Simulation summary

* Ba2LaRuO6 (R-3, no. 148), substitutional Nb impurity at the Ba site, sublattice concentration 1/8: PBEsol+U (remark: not the ground state) total magnetic moment per cell 9.001 μ_B, largest single-site spin moment (m_max) 1.600 μ_B
* K2LaO6At (Fm-3m, no. 225), substitutional Se impurity at the At site, sublattice concentration 1/4: DFT-r2SCAN total magnetic moment per cell 1 μ_B, largest single-site spin moment (m_max) 0.143 μ_B